Simulation summary

We ran r2SCAN+rVV10 on an O atom (in C2H3O2; bonded to C) of reacted acetic acid (split into C2H3O2 (on Si) and H (on O)) on dried a-SiO2 with strained, exposed Si atoms and 1.4 free OH groups per nm² (adsorbed at an areal density of 0.69/nm²) (remark: one small patch, and a learned potential made the glass; the surface is metastable, as it has a lower form; other products may be lower) and found that its bond distance R(O–C) is 1.21 angstrom and its vertical distance above the highest heavy atom of the adsorbate-free surface is 0.3 angstrom.
We ran r2SCAN+rVV10 on an O atom (bonded to C, and to Si of the surface) of intact adsorbed HCHO on bare Si(100), with buckled dimers (p(2×2)) (coverage 0.85 per nm²) and found that its bond distance R(O–C) is 1.46 angstrom, its O–Si(surf) bond length is 1.68 angstrom and its vertical distance above the highest heavy atom of the adsorbate-free surface is 1.3 angstrom.
We ran PBEsol at r2SCAN's lattice on an O interstitial defect complexed with Be incorporated on the Si sublattice in 4H-SiC (4H polytype, charge state -2, point group Cs) and found that its O–C bond length at the defect is 1.417 angstrom and its Be–O bond length at the defect is 1.538 angstrom.
When an O atom (in CHO2; bonded to C, and to Hf of the surface; one of 2 alike) of reacted HCOOH (split into CHO2 (on Hf) and H (on O)) on amorphous HfO2 with 6.7 OH per nm² (coverage 0.84 per nm²) is calculated with r2SCAN+rVV10 (remark: one small patch, and a learned potential made the glass; other products may be lower), the bond distance R(O–C) is 1.25 angstrom, the O–Hf(surf) bond length is 2.37 angstrom and the vertical distance above the highest heavy atom of the adsorbate-free surface is -1.3 angstrom.
We ran r2SCAN+rVV10 on an O atom (in CO; bonded to C) of reacted RuCpEt(CO)2 (split into C8H10ORu (on Ru) and CO (on Ru)) on bare Ru(0001) (coverage 0.99 per nm²) (remark: other products may be lower) and found that its bond distance R(O–C) is 1.20 angstrom and its vertical distance above the highest heavy atom of the adsorbate-free surface is 2.6 angstrom.